We ran PBEsol on a neutral missing ruthenium atom (v_Ru) in Au1 Nb6 Ru1 in Pm-3, no. 200 (calculated in a cell of 32 atoms) and found that its density of states within about 0.4 eV of the Fermi level is 0.992 states/eV per atom. When the Cu1 Ru6 Ta5(001) surface in Immm, no. 71 (19.7 Å thick film) is calculated with PBEsol, the work function is 4.88 eV. We ran HSE06 on Mo5 Ta1 W4 in P4/mmm, no. 123 (remark: doubtful) and found that its density of states within about 0.2 eV of the Fermi level is 0.481 states/eV per atom. We ran HSE06 on the Al2 Sr1 Te4(101) surface in P4/nbm, no. 125 (7.7 Å thick film) and found that its computed smallest direct gap is 2.592 eV. When Cd2Zn3STe4 in R3m is calculated with r2SCAN+rVV10, the computed band gap is 0.58 eV. When a freestanding sheet of Ag2 I6 Tc1 in R-3, no. 148 (2-layer) is calculated with HSE06 (remark: doubtful: the average over energy may be far from the value at the Fermi level itself, and can even change the other way), the density of states within about 0.2 eV of the Fermi level is 0.809 states/eV per atom. When Sn substituting for Sb in Ti4C2SbP in P-6m2 (1 in 4) is calculated with vdW-DF3-opt1, the density of states within about 0.4 eV of the Fermi level is 0.470 states/eV per atom. When a neutral missing fluorine atom (v_F) in a sheet of F2 O6 P2 Zr1 (vs. pure elements, 33 atoms/cell) is calculated with WC (remark: doubtful: it includes the strain energy of another functional's geometry), the defect formation energy is 5.16 eV. When a phosphorus substitutional on nitrogen (P_N) (site 1 of 3) in Mo3 N5 W2 in P-6m2, no. 187 (20% P doping) is calculated with SCAN+rVV10, the density of states within about 0.4 eV of the Fermi level is 0.557 states/eV per atom. We ran SevenNet-0+D3(BJ) (machine-learned potential) on the F1 O3 Se1 Y1(001) surface in P2₁/c, no. 14 (7.0 Å thick film) and found that its surface energy is 0.61 J/m2. We ran PBEsol on Ge1 Mn1 Y1 in Pnma, no. 62 and found that its density of states within about 0.4 eV of the Fermi level is 0.794 states/eV per atom and its largest spin moment on one atom is 3.075 μB. When Cu2I4BrCl in Pm is calculated with SevenNet-l3i5 (machine-learned potential), the shear modulus (Hill average) is 4.75 GPa, the Young's modulus (Hill average) is 12.78 GPa, the highest zone-centre vibration of the computed cell is 175.0 cm⁻¹, the energy of mixing from CuI2Br and CuI2Cl in the P21/m structure is 1.072 meV/atom, the Poisson's ratio (Hill average) is 0.344 and the longitudinal speed of sound in a polycrystal is 2.076 km/s. We ran HISS on a neutral F vacancy in a sheet of CuF3 (32-atom cell) (remark: doubtful) and found that its ionization energy is 10.57 eV. When Cl5 Fr2 Mo1 O1 in I4mm, no. 107 is calculated with HSEsol, the net moment is 0.11 μB/atom. When Ba3 Sn2 in P4₃2₁2, no. 96 is calculated with MACE-MPA-0+D3(BJ) (machine-learned potential), the volume is 38.3 Å³/atom. We ran r2SCAN on Ba2CuAgF12 in C2/m and found that its volume is 14.2 Å³/atom.